Fe6AlB6 [Cmmm] / DFT-r2SCAN / net magnetization: 0.8 Bohr magnetons per atom
MnIrTe [F-43m] / DFT-r2SCAN / net magnetization: 1.3 Bohr magnetons per atom
K2Mo2O7 [P-1] / DFT-r2SCAN / net magnetization: 0.0 Bohr magnetons per atom
RbNi12Cu3Zn7Te2 [P4/mmm] / DFT-r2SCAN (remark: the magnetic order is undecided) / net magnetization: 0.0 Bohr magnetons per atom
VGaB [Cmcm] / DFT-r2SCAN (remark: the magnetic order is undecided) / net magnetization: 0.0 Bohr magnetons per atom
BaTbCuSeS2 [Pnma] / DFT-HSE06 (remark: 4f moments left out) / net magnetization: 0.0 Bohr magnetons per atom
Ga2AlN3 [P-4m2] / DFT-r2SCAN / net magnetization: 0.0 Bohr magnetons per atom
V57Te7 [Im-3m] / DFT-r2SCAN (remark: the magnetic order is undecided) / net magnetization: 0.0 Bohr magnetons per atom
baddeleyite-type tantalum oxynitride / DFT-HSE06 / net magnetization: 0.0 Bohr magnetons per atom
RbY2InSe4 [R-3m] / r2SCAN+rVV10 / net magnetization: 0.0 Bohr magnetons per atom
NiAu31Tl15GeAs4P28 [Pm] / DFT-r2SCAN / net magnetization: 0.0 Bohr magnetons per atom
PtAlSi [P42/mmc] / DFT-r2SCAN / net magnetization: 0.0 Bohr magnetons per atom
YHfRe3Os [P63mc] / DFT-r2SCAN / net magnetization: 0.0 Bohr magnetons per atom
TlBa4InTa2O12 [R-3] / DFT-r2SCAN / net magnetization: 0.0 Bohr magnetons per atom
bixbyite-type Zr2ON2 [Ibca] / DFT-r2SCAN / net magnetization: 0.0 Bohr magnetons per atom
Zr16PbC8BiTe6 [Amm2] / DFT-r2SCAN / net magnetization: 0.0 Bohr magnetons per atom
Cs3YF6 [Ia-3] / r2SCAN+rVV10 / net magnetization: 0.0 Bohr magnetons per atom
PrRhS3 [Cmcm] / DFT-r2SCAN (remark: 4f moments left out) / net magnetization: 0.0 Bohr magnetons per atom
PbMg3Ti4O12 [Im-3] / DFT-r2SCAN / net magnetization: 0.0 Bohr magnetons per atom
ScTi3Pt3AuGe4 [Pmm2] / DFT-PBEsol / net magnetization: 0.0 Bohr magnetons per atom
NbNi6Al [P4/mmm] / DFT-r2SCAN / net magnetization: 0.0 Bohr magnetons per atom
Rb3Ga6Ge7As4 [F-43m] / r2SCAN+rVV10 / net magnetization: 0.0 Bohr magnetons per atom
ScPd6Sn [P4/mmm] / DFT-r2SCAN / net magnetization: 0.0 Bohr magnetons per atom
ZnHf(BO3)2 [R-3] / r2SCANh / net magnetization: 0.0 Bohr magnetons per atom